Relaxed structures from a DFT study of C at the coincidence interface of Cu(111) with Si-terminated 3C-SiC(111)

They can include metastable forms and reference structures, such as a clean host or a free molecule. Learned potentials proposed many of the starting structures, and made any amorphous part.

A periodic cell (C37Cu90Si36), relaxed in r2SCAN with the first 31 atoms held:
163
Lattice="8.8487 2.1895 0 -6.3205 6.5684 0 0 0 24.6907" pbc="T T T"
Si -6.311 6.565 21.035
Si -2.102 2.193 21.056
Si 0.854 2.906 21.062
Si 3.801 3.646 21.059
Si -4.214 4.379 21.062
Si -1.255 5.106 21.078
Si 1.691 5.828 21.056
Si -3.354 7.295 21.056
Si -0.404 8.031 21.062
C 4.23 1.941 21.624
C 2.111 4.128 21.624
C 5.064 4.869 21.624
C 1.278 1.195 21.674
C 7.186 2.686 21.674
C -0.829 3.401 21.689
C -2.945 5.589 21.689
C 0.008 6.327 21.689
C 2.941 7.057 21.674
Cu 1.317 2.078 23.549
Cu -1.25 2.238 23.498
Cu 6.401 2.279 23.549
Cu -0.014 4.308 23.487
Cu -2.566 4.429 23.487
Cu -3.741 6.535 23.498
Cu 1.226 6.544 23.498
Cu -6.311 6.565 23.499
Cu -1.185 6.579 23.487
Cu 3.686 6.581 23.549
Cu 3.895 2.175 23.578
Cu 2.481 4.3 23.578
Cu 5.029 4.463 23.578
Cu -0.004 1.483 0.907
Cu 2.559 1.488 0.915
Cu 5.102 1.484 0.909
Cu 1.256 3.648 0.911
Cu -1.276 3.677 0.886
Cu 3.803 3.676 0.923
Cu 6.323 3.69 0.913
Cu 0.02 5.842 0.885
Cu 2.53 5.848 0.919
Cu -5.039 5.882 0.908
Cu -2.502 5.881 0.882
Cu 5.052 5.891 0.909
Cu 1.29 8.043 0.908
Cu 1.281 0.788 2.974
Cu -2.518 2.976 2.978
Cu 0.004 2.97 2.983
Cu 2.541 2.969 2.987
Cu 5.077 2.972 2.981
Cu 7.602 2.975 2.977
Cu 1.276 5.15 2.979
Cu -3.769 5.169 2.973
Cu -1.245 5.159 2.966
Cu 3.804 5.161 2.988
Cu 0.03 7.344 2.969
Cu -2.499 7.351 2.967
Cu 2.55 7.354 2.979
Cu 0.021 0.088 5.042
Cu 1.276 2.271 5.049
Cu 3.816 2.268 5.034
Cu 6.347 2.268 5.033
Cu 5.07 4.457 5.043
Cu -1.234 6.646 5.034
Cu 1.289 6.637 5.036
Cu 3.817 6.642 5.035
Cu -3.766 6.651 5.022
Cu -1.252 2.273 5.058
Cu 2.538 4.448 5.057
Cu -2.498 4.451 5.054
Cu 0.016 4.45 5.067
Cu 0.02 1.584 7.126
Cu 2.562 1.569 7.081
Cu 5.093 1.571 7.099
Cu 3.816 3.754 7.118
Cu 6.334 3.758 7.105
Cu -5.025 5.938 7.064
Cu -2.499 5.944 7.086
Cu 0.025 5.942 7.11
Cu 2.558 5.933 7.105
Cu 5.083 5.936 7.119
Cu 1.291 8.13 7.084
Cu -1.215 3.736 7.192
Cu 1.278 3.738 7.168
Cu 1.315 0.837 9.088
Cu 7.601 3.055 9.127
Cu -3.774 5.245 9.146
Cu -2.487 7.446 9.14
Cu 2.563 7.435 9.127
Cu 2.6 3.024 9.178
Cu -2.512 3.052 9.203
Cu 5.092 3.061 9.199
Cu 3.801 5.225 9.209
Cu -1.267 5.26 9.159
Cu 1.287 5.26 9.162
Cu 0.035 7.432 9.168
Cu 0.179 3 9.465
Cu 0.06 0.214 11.124
Cu 3.803 6.741 11.229
Cu -3.782 6.805 11.157
Cu 1.316 6.762 11.229
Cu -1.295 2.325 11.262
Cu 3.748 2.39 11.31
Cu 6.34 2.355 11.259
Cu 2.34 4.424 11.305
Cu -2.577 4.58 11.28
Cu -0.164 4.75 11.266
Cu -1.299 6.854 11.273
Cu 5.016 4.542 11.388
C 0.643 2.993 11.492
Si 0.822 2.88 13.38
Si -4.179 4.352 13.448
Si -1.249 5.079 13.45
Si 1.693 5.825 13.446
Si -3.353 7.279 13.428
Si -0.424 7.985 13.446
Si 2.538 8.717 13.436
Si 3.789 3.616 13.46
Si 6.748 4.33 13.469
C 1.269 1.2 14.064
C 4.222 1.92 14.118
C 7.172 2.629 14.107
C -0.839 3.372 14.11
C 2.092 4.101 14.068
C 5.061 4.833 14.103
C -2.932 5.577 14.106
C 0.01 6.294 14.118
C 2.973 7.022 14.099
Si 1.27 1.2 15.973
Si 4.22 1.927 16.011
Si 7.171 2.647 16.001
Si -0.838 3.381 15.998
Si 2.107 4.113 15.986
Si 5.063 4.841 16.009
Si -2.939 5.577 16.002
Si 0.01 6.301 16.01
Si 2.964 7.032 15.997
C -0.413 1.679 16.619
C 2.531 2.413 16.619
C 5.488 3.141 16.632
C -2.522 3.873 16.631
C 0.427 4.598 16.632
C 3.374 5.328 16.621
C -4.627 6.068 16.615
C -1.675 6.792 16.637
C 1.277 7.517 16.627
Si -0.412 1.689 18.516
Si 2.534 2.418 18.522
Si 5.488 3.151 18.53
Si -2.523 3.881 18.531
Si 0.428 4.604 18.532
Si 3.375 5.337 18.524
Si -4.626 6.071 18.514
Si -1.674 6.799 18.535
Si 1.274 7.527 18.521
C -2.092 2.179 19.149
C 3.8 3.636 19.141
C 4.636 6.562 19.148
C -3.364 7.282 19.148
C 2.537 8.746 19.141
C 0.848 2.899 19.152
C -1.256 5.096 19.167
C 1.689 5.828 19.15
C -0.404 8.017 19.153

A periodic cell (C37Cu91Si36), relaxed in r2SCAN with the first 31 atoms held:
164
Lattice="8.8487 2.1895 0 -6.3205 6.5684 0 0 0 24.6907" pbc="T T T"
Si -6.311 6.565 21.035
Si -2.102 2.193 21.056
Si 0.854 2.906 21.062
Si 3.801 3.646 21.059
Si -4.214 4.379 21.062
Si -1.255 5.106 21.078
Si 1.691 5.828 21.056
Si -3.354 7.295 21.056
Si -0.404 8.031 21.062
C 4.23 1.941 21.624
C 2.111 4.128 21.624
C 5.064 4.869 21.624
C 1.278 1.195 21.674
C 7.186 2.686 21.674
C -0.829 3.401 21.689
C -2.945 5.589 21.689
C 0.008 6.327 21.689
C 2.941 7.057 21.674
Cu 1.317 2.078 23.549
Cu -1.25 2.238 23.498
Cu 6.401 2.279 23.549
Cu -0.014 4.308 23.487
Cu -2.566 4.429 23.487
Cu -3.741 6.535 23.498
Cu 1.226 6.544 23.498
Cu -6.311 6.565 23.499
Cu -1.185 6.579 23.487
Cu 3.686 6.581 23.549
Cu 3.895 2.175 23.578
Cu 2.481 4.3 23.578
Cu 5.029 4.463 23.578
Cu -0.006 1.452 0.891
Cu 2.561 1.458 0.903
Cu 5.102 1.46 0.894
Cu 1.259 3.616 0.894
Cu 3.803 3.648 0.908
Cu -1.277 3.652 0.875
Cu 6.321 3.666 0.903
Cu 0.018 5.813 0.875
Cu 2.528 5.818 0.902
Cu -5.042 5.855 0.891
Cu -2.5 5.855 0.875
Cu 5.048 5.867 0.894
Cu 1.288 8.014 0.89
Cu 1.287 0.732 2.945
Cu 0.005 2.914 2.945
Cu 7.597 2.924 2.944
Cu -3.775 5.122 2.943
Cu 0.027 7.291 2.943
Cu 2.544 7.294 2.945
Cu -2.526 2.938 2.952
Cu 2.549 2.915 2.957
Cu 5.076 2.925 2.956
Cu -1.248 5.108 2.959
Cu 1.272 5.088 2.951
Cu 3.804 5.109 2.957
Cu -2.488 7.301 2.951
Cu -1.272 2.21 4.994
Cu 1.291 2.196 4.989
Cu 3.825 2.195 5.014
Cu 6.332 2.192 4.989
Cu -2.52 4.398 5.032
Cu 0.012 4.359 5.032
Cu 2.549 4.365 5.014
Cu 5.066 4.386 5.015
Cu 1.283 6.535 4.991
Cu -6.299 6.569 4.967
Cu -3.74 6.585 4.992
Cu -1.22 6.57 5.031
Cu 3.816 6.559 4.99
Cu 0.01 1.554 6.993
Cu -4.942 5.804 6.994
Cu 1.213 7.97 6.992
Cu 2.58 1.486 7.067
Cu 5.071 1.464 7.095
Cu 3.815 3.648 7.102
Cu -1.264 3.667 7.105
Cu 1.296 3.654 7.095
Cu 6.307 3.661 7.067
Cu 0.022 5.811 7.103
Cu 2.56 5.801 7.066
Cu 5.08 5.828 7.095
Cu -2.477 5.851 7.103
C -6.297 6.569 8.096
Cu 1.378 0.801 9.161
Cu -2.546 2.946 9.179
Cu -0.004 2.932 9.166
Cu 2.571 2.93 9.193
Cu 5.059 2.93 9.196
Cu 7.498 2.958 9.161
Cu -3.741 5.125 9.164
Cu -1.239 5.108 9.201
Cu 1.285 5.057 9.178
Cu 3.817 5.084 9.192
Cu 2.569 7.183 9.159
Cu -2.459 7.32 9.178
Cu 0.026 7.265 9.166
Cu -6.299 6.565 11.136
Cu 6.327 2.123 11.234
Cu -1.313 2.165 11.214
Cu 1.241 2.232 11.233
Cu 1.344 6.512 11.21
Cu -3.752 6.642 11.211
Cu 3.88 6.582 11.228
Cu -2.507 4.41 11.294
Cu 0 4.358 11.297
Cu -1.212 6.554 11.296
Cu 3.8 2.193 11.375
Cu 2.566 4.387 11.37
Cu 5.085 4.361 11.375
Si -1.256 5.105 13.447
Si 2.947 0.736 13.46
Si 0.841 2.936 13.464
Si 3.801 3.646 13.487
Si -4.183 4.374 13.464
Si 6.748 4.361 13.461
Si 1.706 5.839 13.459
Si -6.313 6.564 13.456
Si -0.426 8.004 13.464
C 1.262 1.223 14.114
C 4.218 1.94 14.127
C 7.167 2.658 14.114
C -0.845 3.403 14.122
C 2.115 4.137 14.127
C 5.069 4.86 14.127
C -2.935 5.6 14.122
C 0.012 6.312 14.122
C 2.971 7.054 14.114
Si 1.268 1.218 16.007
Si 4.219 1.943 16.023
Si 7.169 2.666 16.007
Si -0.838 3.403 16.015
Si 2.117 4.135 16.023
Si 5.066 4.86 16.023
Si -2.939 5.595 16.015
Si 0.01 6.318 16.015
Si 2.964 7.053 16.006
C -0.418 1.698 16.633
C 2.534 2.429 16.641
C 5.488 3.157 16.641
C -2.521 3.892 16.644
C 0.428 4.616 16.645
C 3.381 5.351 16.641
C -4.626 6.083 16.633
C -1.674 6.808 16.645
C 1.276 7.535 16.633
Si -0.415 1.7 18.524
Si 2.537 2.428 18.535
Si 5.488 3.16 18.535
Si -2.522 3.892 18.54
Si 0.429 4.615 18.54
Si 3.378 5.349 18.535
Si -4.625 6.08 18.524
Si -1.673 6.809 18.54
Si 1.273 7.536 18.524
C 3.801 3.646 19.148
C -6.312 6.565 19.144
C -2.094 2.188 19.155
C 0.848 2.908 19.157
C -4.21 4.382 19.157
C -1.255 5.105 19.172
C 1.69 5.838 19.155
C -3.363 7.289 19.155
C -0.404 8.026 19.157

A periodic cell (C37Cu91Si36), relaxed in r2SCAN with the first 31 atoms held:
164
Lattice="8.8487 2.1895 0 -6.3205 6.5684 0 0 0 24.6907" pbc="T T T"
Si -6.311 6.565 21.035
Si -2.102 2.193 21.056
Si 0.854 2.906 21.062
Si 3.801 3.646 21.059
Si -4.214 4.379 21.062
Si -1.255 5.106 21.078
Si 1.691 5.828 21.056
Si -3.354 7.295 21.056
Si -0.404 8.031 21.062
C 4.23 1.941 21.624
C 2.111 4.128 21.624
C 5.064 4.869 21.624
C 1.278 1.195 21.674
C 7.186 2.686 21.674
C -0.829 3.401 21.689
C -2.945 5.589 21.689
C 0.008 6.327 21.689
C 2.941 7.057 21.674
Cu 1.317 2.078 23.549
Cu -1.25 2.238 23.498
Cu 6.401 2.279 23.549
Cu -0.014 4.308 23.487
Cu -2.566 4.429 23.487
Cu -3.741 6.535 23.498
Cu 1.226 6.544 23.498
Cu -6.311 6.565 23.499
Cu -1.185 6.579 23.487
Cu 3.686 6.581 23.549
Cu 3.895 2.175 23.578
Cu 2.481 4.3 23.578
Cu 5.029 4.463 23.578
Cu -0.027 1.471 0.893
Cu 2.539 1.478 0.902
Cu 5.081 1.474 0.9
Cu 1.239 3.637 0.893
Cu -1.297 3.669 0.867
Cu 3.785 3.666 0.914
Cu 6.302 3.68 0.903
Cu 0 5.833 0.87
Cu 2.512 5.838 0.9
Cu -5.061 5.874 0.89
Cu -2.521 5.874 0.866
Cu 5.033 5.884 0.893
Cu 1.268 8.032 0.896
Cu -2.557 2.963 2.946
Cu -0.034 2.952 2.941
Cu -1.286 5.147 2.933
Cu 1.242 5.134 2.942
Cu -3.811 5.158 2.938
Cu -2.542 7.335 2.946
Cu 2.512 7.333 2.948
Cu 1.24 0.767 2.95
Cu 2.505 2.95 2.958
Cu 5.042 2.954 2.965
Cu 7.561 2.952 2.954
Cu 3.773 5.148 2.962
Cu -0.011 7.328 2.951
Cu -0.039 0.047 5.003
Cu -1.306 2.247 4.997
Cu 1.223 2.237 4.997
Cu 3.764 2.243 5.006
Cu 6.291 2.24 5.02
Cu -2.567 4.441 4.997
Cu -0.043 4.432 4.992
Cu 2.499 4.425 4.999
Cu 5.026 4.436 5.015
Cu -3.823 6.625 5
Cu -1.3 6.629 5.003
Cu 1.235 6.608 4.995
Cu 3.763 6.627 5
Cu -0.06 1.519 7.038
Cu 2.491 1.533 7.05
Cu 1.211 3.711 7.029
Cu -0.063 5.914 7.045
Cu 2.495 5.904 7.04
Cu 5.015 1.543 7.082
Cu -1.329 3.722 7.052
Cu 3.757 3.722 7.076
Cu 6.274 3.724 7.072
Cu -5.098 5.917 7.051
Cu -2.576 5.918 7.068
Cu 5.004 5.92 7.069
Cu 1.22 8.076 7.056
Cu 1.208 5.274 9.049
Cu 1.205 0.811 9.088
Cu -2.632 3.009 9.135
Cu -0.151 2.962 9.085
Cu 2.518 2.969 9.114
Cu 7.506 2.973 9.095
Cu -3.852 5.214 9.134
Cu -1.358 5.209 9.136
Cu 3.748 5.203 9.147
Cu -2.561 7.39 9.136
Cu -0.052 7.381 9.135
Cu 2.497 7.391 9.102
Cu 5.006 3.009 9.169
C 1.172 3.779 10.222
Cu 8.787 2.241 11.134
Cu -1.411 2.208 11.178
Cu 6.253 2.207 11.214
Cu 1.248 6.634 11.216
Cu -3.845 6.713 11.181
Cu 3.784 6.691 11.23
Cu 1.103 2.216 11.289
Cu 3.715 2.283 11.327
Cu -2.633 4.48 11.265
Cu -0.208 4.525 11.294
Cu -1.337 6.687 11.262
Cu 5.015 4.447 11.363
Cu 2.552 4.527 11.381
Si -1.223 5.087 13.448
Si 0.847 2.875 13.541
Si 3.809 3.632 13.465
Si 6.761 4.342 13.451
Si -4.163 4.36 13.453
Si 1.727 5.837 13.457
Si -6.289 6.547 13.461
Si -3.348 7.292 13.45
Si -0.402 7.992 13.453
C 4.239 1.93 14.121
C 7.188 2.645 14.11
C -0.836 3.381 14.132
C 2.115 4.115 14.114
C 5.081 4.844 14.116
C -2.908 5.584 14.105
C 0.033 6.303 14.125
C 2.996 7.037 14.117
C 1.293 1.18 14.152
Si 1.288 1.194 16.031
Si 4.234 1.933 16.017
Si 7.184 2.655 16.006
Si -0.829 3.388 16.024
Si 2.122 4.12 16.021
Si 5.077 4.847 16.014
Si -2.922 5.582 16.008
Si 0.025 6.31 16.014
Si 2.98 7.039 16.009
C -0.403 1.685 16.639
C 2.548 2.419 16.643
C 5.501 3.147 16.637
C -2.513 3.88 16.642
C 0.437 4.606 16.645
C 3.39 5.336 16.635
C -4.607 6.062 16.642
C -1.661 6.798 16.641
C 1.291 7.525 16.633
Si -0.407 1.692 18.528
Si 2.546 2.422 18.537
Si 5.495 3.154 18.534
Si -2.516 3.885 18.54
Si 0.435 4.609 18.541
Si 3.385 5.34 18.534
Si -4.616 6.069 18.529
Si -1.666 6.803 18.538
Si 1.282 7.531 18.524
C 3.808 3.64 19.148
C -6.304 6.558 19.146
C -2.087 2.182 19.154
C 0.855 2.903 19.157
C -4.204 4.373 19.158
C -1.25 5.1 19.171
C 1.696 5.832 19.153
C -3.356 7.283 19.155
C -0.397 8.02 19.155

A periodic cell (C37Cu90Si36), relaxed in r2SCAN with the first 31 atoms held:
163
Lattice="8.8487 2.1895 0 -6.3205 6.5684 0 0 0 24.6907" pbc="T T T"
Si -6.311 6.565 21.035
Si -2.102 2.193 21.056
Si 0.854 2.906 21.062
Si 3.801 3.646 21.059
Si -4.214 4.379 21.062
Si -1.255 5.106 21.078
Si 1.691 5.828 21.056
Si -3.354 7.295 21.056
Si -0.404 8.031 21.062
C 4.23 1.941 21.624
C 2.111 4.128 21.624
C 5.064 4.869 21.624
C 1.278 1.195 21.674
C 7.186 2.686 21.674
C -0.829 3.401 21.689
C -2.945 5.589 21.689
C 0.008 6.327 21.689
C 2.941 7.057 21.674
Cu 1.317 2.078 23.549
Cu -1.25 2.238 23.498
Cu 6.401 2.279 23.549
Cu -0.014 4.308 23.487
Cu -2.566 4.429 23.487
Cu -3.741 6.535 23.498
Cu 1.226 6.544 23.498
Cu -6.311 6.565 23.499
Cu -1.185 6.579 23.487
Cu 3.686 6.581 23.549
Cu 3.895 2.175 23.578
Cu 2.481 4.3 23.578
Cu 5.029 4.463 23.578
Cu 0.027 1.441 0.909
Cu 2.589 1.446 0.917
Cu 5.131 1.443 0.906
Cu -1.244 3.638 0.884
Cu 1.289 3.607 0.912
Cu 3.834 3.634 0.923
Cu 6.355 3.65 0.916
Cu -5.01 5.842 0.911
Cu -2.472 5.842 0.882
Cu 0.052 5.801 0.884
Cu 2.561 5.806 0.918
Cu 5.084 5.852 0.908
Cu 1.321 8.001 0.906
Cu 1.343 0.71 2.984
Cu -2.456 2.9 2.972
Cu 0.068 2.891 2.98
Cu 2.605 2.891 2.987
Cu 5.139 2.89 2.979
Cu 7.662 2.891 2.977
Cu -3.712 5.091 2.969
Cu -1.183 5.082 2.964
Cu 1.338 5.073 2.986
Cu 3.865 5.085 2.984
Cu -2.436 7.268 2.973
Cu 0.09 7.263 2.972
Cu 2.608 7.272 2.98
Cu 3.908 2.142 5.03
Cu 6.433 2.144 5.041
Cu -1.162 2.151 5.041
Cu -2.412 4.342 5.037
Cu 5.161 4.338 5.03
Cu -6.208 6.532 5.038
Cu -3.672 6.526 5.032
Cu 3.9 6.525 5.04
Cu 1.374 2.161 5.057
Cu 0.112 4.335 5.067
Cu 2.635 4.332 5.057
Cu -1.137 6.519 5.054
Cu 1.379 6.518 5.053
Cu 0.143 1.418 7.096
Cu 2.682 1.397 7.091
Cu 5.2 1.4 7.112
Cu -1.117 3.59 7.125
Cu 3.941 3.577 7.094
Cu 6.45 3.598 7.102
Cu -4.9 5.785 7.077
Cu -2.367 5.778 7.121
Cu 2.669 5.771 7.135
Cu 5.207 5.787 7.087
Cu 1.405 7.975 7.086
Cu 1.418 3.622 7.182
Cu 0.175 5.77 7.167
Cu 1.441 0.66 9.129
Cu 7.734 2.863 9.129
Cu 4.008 5.009 9.117
Cu 2.71 7.278 9.097
Cu 2.715 2.809 9.155
Cu 5.212 2.839 9.209
Cu -2.353 2.855 9.176
Cu 0.191 2.856 9.191
Cu -3.627 5.022 9.168
Cu -1.064 5.02 9.199
Cu -2.34 7.202 9.197
Cu 0.17 7.251 9.159
Cu 1.51 5.194 9.479
Cu -6.178 6.451 11.13
Cu 6.526 2.033 11.226
Cu -1.062 2.069 11.241
Cu 2.941 4.063 11.244
Cu -3.639 6.42 11.226
Cu 3.806 6.417 11.182
Cu 1.461 2.036 11.269
Cu 0.281 4.216 11.332
Cu -2.34 4.283 11.27
Cu 5.34 4.258 11.32
Cu -0.95 6.386 11.276
Cu 4.055 1.934 11.421
C 1.805 5.66 11.491
Si 5.87 1.454 13.448
Si 8.816 2.213 13.438
Si -4.222 4.399 13.433
Si 6.724 4.385 13.442
Si -1.285 5.108 13.429
Si 1.681 5.848 13.378
Si 2.912 0.746 13.455
Si 0.813 2.944 13.461
Si 3.775 3.657 13.469
C 1.234 1.234 14.108
C 4.192 1.951 14.108
C 7.132 2.682 14.107
C -0.871 3.415 14.12
C 2.088 4.156 14.106
C 5.039 4.882 14.1
C -2.964 5.611 14.102
C -0.001 6.322 14.071
C 2.927 7.066 14.071
Si 1.25 1.226 16.002
Si 4.201 1.95 16.01
Si 7.147 2.679 15.999
Si -0.857 3.412 16.01
Si 2.096 4.145 15.999
Si 5.045 4.873 16.005
Si -2.96 5.604 16.001
Si -0.005 6.325 15.983
Si 2.937 7.061 15.977
C -0.436 1.706 16.627
C 2.517 2.439 16.63
C 5.466 3.169 16.629
C -2.541 3.901 16.634
C 0.411 4.627 16.631
C 3.36 5.362 16.624
C -4.648 6.087 16.617
C -1.688 6.814 16.624
C 1.255 7.543 16.616
Si -0.425 1.704 18.521
Si 2.527 2.433 18.527
Si 5.475 3.167 18.529
Si -2.533 3.897 18.534
Si 0.418 4.622 18.531
Si 3.367 5.356 18.524
Si -4.638 6.083 18.515
Si -1.682 6.812 18.529
Si 1.262 7.541 18.514
C 5.906 1.462 19.15
C 8.847 2.189 19.14
C 3.79 3.652 19.143
C 1.68 5.843 19.149
C -3.372 7.293 19.146
C -2.103 2.193 19.15
C 0.839 2.914 19.152
C -4.22 4.386 19.152
C -1.265 5.11 19.167

A periodic cell (C37Cu90Si36), relaxed in r2SCAN with the first 31 atoms held:
163
Lattice="8.8487 2.1895 0 -6.3205 6.5684 0 0 0 24.6907" pbc="T T T"
Si -6.311 6.565 21.035
Si -2.102 2.193 21.056
Si 0.854 2.906 21.062
Si 3.801 3.646 21.059
Si -4.214 4.379 21.062
Si -1.255 5.106 21.078
Si 1.691 5.828 21.056
Si -3.354 7.295 21.056
Si -0.404 8.031 21.062
C 4.23 1.941 21.624
C 2.111 4.128 21.624
C 5.064 4.869 21.624
C 1.278 1.195 21.674
C 7.186 2.686 21.674
C -0.829 3.401 21.689
C -2.945 5.589 21.689
C 0.008 6.327 21.689
C 2.941 7.057 21.674
Cu 1.317 2.078 23.549
Cu -1.25 2.238 23.498
Cu 6.401 2.279 23.549
Cu -0.014 4.308 23.487
Cu -2.566 4.429 23.487
Cu -3.741 6.535 23.498
Cu 1.226 6.544 23.498
Cu -6.311 6.565 23.499
Cu -1.185 6.579 23.487
Cu 3.686 6.581 23.549
Cu 3.895 2.175 23.578
Cu 2.481 4.3 23.578
Cu 5.029 4.463 23.578
Cu -0.009 1.5 0.911
Cu 2.554 1.511 0.922
Cu 5.097 1.504 0.914
Cu -1.279 3.697 0.882
Cu 1.255 3.67 0.911
Cu 3.802 3.694 0.929
Cu 6.318 3.707 0.917
Cu -5.048 5.904 0.907
Cu -2.507 5.902 0.882
Cu 0.016 5.863 0.887
Cu 2.527 5.869 0.92
Cu 5.047 5.912 0.904
Cu 1.285 8.062 0.914
Cu 1.27 0.825 2.985
Cu -2.526 3.018 2.968
Cu -0.002 3.009 2.972
Cu 2.536 3.014 2.995
Cu 5.074 3.005 2.995
Cu 7.593 3.01 2.987
Cu -3.787 5.213 2.968
Cu -1.256 5.201 2.96
Cu 1.271 5.197 2.982
Cu 3.802 5.205 2.989
Cu -2.512 7.389 2.978
Cu 0.023 7.383 2.982
Cu 2.539 7.392 2.991
Cu -1.266 2.328 5.04
Cu 1.268 2.329 5.043
Cu 3.805 2.321 5.047
Cu -2.527 4.521 5.028
Cu 0.003 4.513 5.041
Cu 5.068 4.51 5.04
Cu -3.786 6.704 5.045
Cu -1.245 6.702 5.042
Cu 0.007 0.132 5.059
Cu 6.34 2.314 5.069
Cu 2.539 4.524 5.059
Cu 1.28 6.697 5.071
Cu 3.799 6.705 5.057
Cu -0.007 1.647 7.09
Cu 2.545 1.643 7.098
Cu 5.074 1.631 7.129
Cu -1.274 3.837 7.099
Cu 1.277 3.836 7.11
Cu 3.808 3.826 7.112
Cu 6.323 3.822 7.117
Cu -5.052 6.021 7.134
Cu -2.511 6.024 7.097
Cu 0.017 6.008 7.128
Cu 5.064 6.009 7.101
Cu 2.547 6.043 7.18
Cu 1.297 8.196 7.164
Cu 1.258 1.019 9.108
Cu -0.026 3.164 9.138
Cu -3.751 5.316 9.126
Cu -2.545 3.132 9.188
Cu 2.543 3.143 9.169
Cu 5.061 3.114 9.2
Cu 7.578 3.156 9.174
Cu -1.253 5.335 9.179
Cu 1.296 5.333 9.209
Cu 3.81 5.308 9.188
Cu -2.535 7.504 9.194
Cu 0.026 7.494 9.19
Cu 2.588 7.67 9.385
Cu 6.354 2.348 11.246
Cu -1.28 2.377 11.21
Cu 1.184 2.45 11.163
Cu 3.944 6.689 11.238
Cu -4.019 6.809 11.181
Cu 3.741 2.353 11.309
Cu -2.474 4.612 11.27
Cu 0.01 4.623 11.275
Cu 2.549 4.57 11.334
Cu -1.268 6.786 11.281
Cu 1.381 6.791 11.289
Cu 5.093 4.525 11.382
C 2.807 8.342 11.485
Si 0.828 2.889 13.436
Si 6.761 4.316 13.441
Si -1.253 5.067 13.428
Si -3.364 7.269 13.435
Si -0.42 7.961 13.432
Si 2.574 8.679 13.36
Si 3.795 3.611 13.459
Si 1.696 5.799 13.469
Si 4.664 6.516 13.47
C 7.202 2.606 14.045
C 1.259 1.171 14.068
C 4.225 1.906 14.101
C -0.847 3.367 14.112
C 2.108 4.092 14.108
C 5.078 4.812 14.107
C -2.935 5.565 14.098
C 0.007 6.276 14.118
C 2.974 7.005 14.115
Si 1.268 1.183 15.974
Si 4.223 1.915 16.003
Si 7.184 2.632 15.968
Si -0.839 3.374 16.002
Si 2.116 4.103 16.009
Si 5.071 4.828 16.009
Si -2.938 5.568 16
Si 0.01 6.291 16.009
Si 2.966 7.021 15.998
C -0.414 1.668 16.612
C 2.533 2.397 16.62
C 5.5 3.125 16.615
C -2.521 3.866 16.633
C 0.428 4.589 16.635
C 3.384 5.319 16.63
C -4.625 6.056 16.62
C -1.675 6.782 16.633
C 1.278 7.509 16.621
Si -0.412 1.682 18.512
Si 2.537 2.41 18.523
Si 5.493 3.142 18.521
Si -2.522 3.877 18.533
Si 0.429 4.599 18.534
Si 3.38 5.331 18.527
Si -4.625 6.064 18.516
Si -1.673 6.793 18.534
Si 1.275 7.522 18.517
C -2.091 2.174 19.146
C 0.849 2.893 19.15
C 3.804 3.628 19.138
C 1.691 5.824 19.149
C -3.362 7.275 19.15
C 2.538 8.74 19.14
C -1.255 5.092 19.168
C 4.639 6.557 19.152
C -0.403 8.011 19.151
